Calculated properties

With r2SCAN+rVV10, we obtain for TiSTe (space group R-3m) a DOS within ~0.2 eV of E$_{F}$ of 0.368 states/eV per atom.